- MgO in Fm-3m, Li on Mg's site next to Na on Mg's site, in its lowest form at each charge: HSE06 hybrid DFT (remark: the supercell may bias an open shell's anisotropy; not checked against measurements) algebraically smallest eigenvalue of Pij, the elastic dipole tensor, in the 0 charge state (positive if the crystal expands) 2.8 eV, P2 (q = 0), elastic dipole tensor eigenvalue with P1 ≤ P2 ≤ P3 (positive for expansion) 6.0 eV, P1 in the 0 charge state (elastic dipole principal values ordered P1 ≥ P2 ≥ P3, positive for dilatation of the crystal) 11.0 eV
- A-La₂O₃, Ge(La)–F(O) center, in its lowest form at each charge: r2SCAN meta-GGA (remark: not checked against measurements) algebraically smallest eigenvalue of Pij, the elastic dipole tensor, in the 0 charge state (positive if the crystal expands) -0.1 eV, P2 (q = 0), elastic dipole tensor eigenvalue with P1 ≤ P2 ≤ P3 (positive for expansion) 0.8 eV, P1 in the 0 charge state (elastic dipole principal values ordered P1 ≥ P2 ≥ P3, positive for dilatation of the crystal) 5.0 eV
- wurtzite AlN in P63mc, C on N's site next to C on N's site, in its lowest form at each charge: r2SCAN meta-GGA (remark: not checked against measurements) lowest principal value of the elastic dipole tensor for q = -1, EF = E_VBM (positive = expansive) -0.5 eV, second-largest principal value of the elastic dipole tensor Pij at q = -1 with the Fermi level at the valence band edge (positive sign for expansion) 16.2 eV, P_max(q = -1, EF = E_VBM), largest eigenvalue of the elastic dipole tensor (positive = expansion) 16.4 eV
- cassiterite (SnO₂), V(O)–Zn(Sn) center, in its lowest form at each charge: HSEsol (remark: not checked against measurements) algebraically smallest eigenvalue of Pij, the elastic dipole tensor, in the 0 charge state (positive if the crystal expands) -5.8 eV, P2 (q = 0), elastic dipole tensor eigenvalue with P1 ≤ P2 ≤ P3 (positive for expansion) 0.0 eV, P1 in the 0 charge state (elastic dipole principal values ordered P1 ≥ P2 ≥ P3, positive for dilatation of the crystal) 7.5 eV
- 4H-SiC, vanadium replacing Si next to Sc replacing Si, in its lowest form at each charge: HSE06 hybrid DFT (remark: not checked against measurements) algebraically smallest eigenvalue of Pij, the elastic dipole tensor, in the 0 charge state (positive if the crystal expands) 10.1 eV, P2 (q = 0), elastic dipole tensor eigenvalue with P1 ≤ P2 ≤ P3 (positive for expansion) 18.6 eV, P1 in the 0 charge state (elastic dipole principal values ordered P1 ≥ P2 ≥ P3, positive for dilatation of the crystal) 20.5 eV
- bixbyite In2O3 in Ia-3, Mo on In's site next to a vacancy of In, in its lowest form at each charge: r2SCAN meta-GGA (remark: not checked against measurements) algebraically smallest eigenvalue of Pij, the elastic dipole tensor, in the 0 charge state (positive if the crystal expands) -3.6 eV, P2 (q = 0), elastic dipole tensor eigenvalue with P1 ≤ P2 ≤ P3 (positive for expansion) -0.5 eV, P1 in the 0 charge state (elastic dipole principal values ordered P1 ≥ P2 ≥ P3, positive for dilatation of the crystal) 1.6 eV
- Ta in Im-3m, Re on Ta's site next to a vacancy of Ta, in the lowest form on its migration path: RPBE (remark: the same calculation in PBEsol missed its lab check) algebraically smallest eigenvalue of Pij, the elastic dipole tensor (positive if the crystal expands) -15.1 eV, P2, elastic dipole tensor eigenvalue with P1 ≤ P2 ≤ P3 (positive for expansion) -14.3 eV, elastic dipole tensor, max. principal value (> 0 for expansion) -14.3 eV
- alpha-Al2O3 in R-3c, Hf on Al's site next to Zn on Al's site, in its lowest form at each charge: r2SCAN meta-GGA (remark: not checked against measurements) algebraically smallest eigenvalue of Pij, the elastic dipole tensor, in the 0 charge state (positive if the crystal expands) 20.7 eV, P2 (q = 0), elastic dipole tensor eigenvalue with P1 ≤ P2 ≤ P3 (positive for expansion) 26.7 eV, P1 in the 0 charge state (elastic dipole principal values ordered P1 ≥ P2 ≥ P3, positive for dilatation of the crystal) 26.7 eV